DFT results

Within r²SCAN-D4//ωB97X-D3(BJ), the reactant complex of the gas-phase oxidative addition Ru(chd)(CO)2 + HBr → RuH(chd)Br(CO)2 (singlet; chd: 1,3-cyclohexadiene) (remark: not checked against measurements) is found to have an enthalpy at 298 K relative to the separated reactants of -46.2 kJ/mol.
Within LAK on r²SCAN geometries, a Ga atom (bonded to 4 O and 1 H; to 4 O without the defect; 1.82 Å from the defect) at an O vacancy with two H 3.9 and 4.1 Å away (charge 0; as two H on metals; the missing O was bonded to 3 Ga; the metals nearest to the vacant site are Ga at 2.1 Å, Ga at 2.1 Å, Ga at 2.8 Å, Ga at 2.9 Å and Ga at 2.9 Å) in amorphous ternary oxide containing indium and gallium in a mole ratio of 1 to 5 (remark: such values missed their lab check; a learned potential made the glass; includes a lasting rearrangement of the glass) is found to have a quadrupole coupling C_Q of ⁷¹Ga of -21.1 MHz.
Within HSE06 ΔSCF on r²SCAN+rVV10 geometries, a C atom (in C2H7O3Ti; bonded to 3 H and O; one of 2 alike) of the adsorbed product of the step O-Ti(OMe)3* + H2O → O-Ti(OH)(OMe)2* + MeOH (earlier: Ti(OMe)4 monomer binds at O-H and loses OMe as MeOH) on hydroxylated anatase TiO2(001), with 4.7 terminal OH per nm² (coverage 0.78 per nm²) (remark: its lab check passed, but had no case like this; the real surface's full reconstruction is left out; the product may have lower forms) is found to have a core-level C 1s binding energy (from the vacuum level of the adsorbate-free surface, calibrated to one measured line) of 291.66 eV.
The Ni interstitial (Ni_i) in alpha-GaN (isotropic average, with 1e20 neutral defects per cm³) was studied in PBEsol (partly with r²SCAN force constants) + T-matrix and Boltzmann transport (remark: the same calculation in r2SCAN missed its lab check; rough, as an atom is too loosely held to be harmonic), where its reduction of the lattice thermal conductivity at 300 K equals 68 % and its added thermal resistivity at 300 K equals 9.3 m K/kW.
Within LAK on r²SCAN geometries, an In atom (bonded to 6 O; 3.50 Å from the defect) at interstitial H (charge +1; as a hydroxyl; nearest metals In at 2.4 Å, In at 2.4 Å, In at 2.5 Å, In at 2.7 Å and In at 3.5 Å) in amorphous In2O3 (remark: such values missed their lab check, which had only other elements; a learned potential made the glass; the structure isn't a minimum in HSE06) is found to have a quadrupole coupling C_Q of ¹¹⁵In of -103 MHz.
A Ti atom (in C6H18N3Ti; bonded to 3 N, and to 3 N of the surface) of the adsorbed product of the step N-Ti(NEtMe)3* + NH3 → N-Ti(NH2)(NEtMe)2* + HNEtMe (earlier: Ti(NEtMe)4 binds at N-H and loses NEtMe as HNEtMe) on TiN(111), with a full layer of NH in the places of the next N (coverage 1.08 per nm²) was studied in PBEsol ΔSCF on r²SCAN+rVV10 geometries (remark: not checked against measurements; an idealized termination; the product may have lower forms; less sure for a transition metal in a compound), where its core-level Ti 2p3/2 binding-energy shift (relative to Ti bonded to 4 N in gaseous Ti(NEtMe)4, after adding the adsorbate-free surface's work function) equals -2.07 eV.
A Ga atom (bonded to 4 O; to 5 O without the defect; 3.35 Å from the defect) at interstitial H (charge +1; as a hydroxyl; nearest metals Ga at 2.3 Å, Ga at 2.4 Å, Ga at 2.6 Å, Ga at 3.3 Å and Ga at 3.3 Å) in amorphous ternary oxide containing gallium and zinc in a mole ratio of 2 to 1 was studied in HSE06 on r²SCAN geometries (remark: such values missed their lab check; a learned potential made the glass; the sign means little, as η is near 1), where its quadrupole coupling C_Q of ⁷¹Ga equals -20.5 MHz.
Within r²SCAN+rVV10//rev-vdW-DF2, detachment of the CH2CH2CHCHCH2CHCHCH ring from Pt(cyclo[CH2CH2CHCHCH2CHCHCH])* on Pt(111), with both the ring and Pt remaining adsorbed (remark: this method puts whole depositions too far uphill) is found to have a reaction energy (each species adsorbed separately) of 0.38 eV.
The N-Sn pair (N_Ge–Sn_Ge) in diamond-cubic Ge [Fd-3m] (lowest-energy configuration for each charge state) was studied in DD-r²SCAN, where its lowest principal value of the elastic dipole (positive if it expands the crystal) (charge -1, Fermi level at the valence band top) equals -10.6 eV, its middle principal value of the elastic dipole (positive if it expands the crystal) (charge -1, Fermi level at the valence band top) equals -9.6 eV and its highest principal value of the elastic dipole (positive if it expands the crystal) (charge -1, Fermi level at the valence band top) equals 7.6 eV.
Within rev-vdW-DF2, substitutional W at the Si site 2.6 Å below the Si/Ti-terminated Ti5Si3(0001) surface is found to have a height of W above the clean surface's top atoms of -2.50 Å, a displacement of W from the lattice site of 0.20 Å, a distance from W to the nearest Ti of 2.60 Å, a distance from W to the nearest Si of 2.72 Å, a Bader charge of W of -1.50 e and a largest displacement of a host atom of 0.20 Å.
The solute element Co at the (111)-oriented free surface of Rh [Fm-3m] (Co dopant occupying a surface Rh lattice site in the middle of the terrace, one dopant per 8.0 Å step length, non-reconstructed (332) vicinal slab, 12.3 Å terraces, close-packed B-step with a triangular microfacet) was studied in PBEsol, where its height above the unrelaxed terrace equals -0.14 Å and its shortest Co-Rh distance equals 2.55 Å.
Ti-site Ag in amorphous Ru50Ti50 (averaged over sites) was studied in PBEsol on r²SCAN geometries (remark: not checked against measurements; a learned potential made the glass; only 1 site gave a value), where its substitution energy (against bulk Ag and bulk Ti) equals 1.64 eV.
Within DD-PBE0 on HSE06 geometries, the F-Hf pair (F_O–Hf_Zr) in monoclinic ZrO2 [P21/c] (charge 0, spin 1/2, on the O site with 3 Zr at a mean 2.09 Å, about C1 symmetry, nucleus: Zr with 7 O at 2.09 to 2.28 Å, 3.37 Å from the atom with the most spin) (remark: not checked against measurements) is found to have a quadrupole coupling eQVzz/h of ⁹¹Zr of -20.2 MHz.
MoO2Br adsorbed on Si-terminated Mo3Si(110) with 17.7 × 10¹⁴ atoms/cm² of predeposited Si (cell cross-section 1.35 nm^2) was studied in rev-vdW-DF2 (remark: this method missed its lab check on clean surfaces; the surface itself rearranges; the search may have missed a lower arrangement of the layer), where its adsorption energy (negative if bound) equals -3.79 eV.
Within PBEsol ΔSCF on r²SCAN+rVV10 geometries, a C atom (bonded to H, N and C; one of 2 alike) of intact adsorbed pyridine on chlorine-passivated Si0.5Ge0.5(100)-2×1 surface (one Cl on each dimer atom) (at a coverage of 0.82/nm²) (remark: not checked against measurements; one random arrangement of the alloy; a bond of the surface opens; less sure, as electrons probably drifted into a level that the hole pulls down) is found to have a core-level C 1s binding-energy shift (relative to C bonded to H, N and C in gaseous pyridine) of 0.39 eV.
Within r²SCAN on HSE06 geometries, Ga on Sn's site next to Zn on Sn's site in rutile SnO2 [P42/mnm] (charge -2, spin 1/2, about Cs symmetry, nucleus: Sn with 6 O at 1.99 to 2.11 Å, 3.71 Å from the atom with the most spin) is found to have a net spin on the atom (in its Voronoi cell) of 0.000 electrons.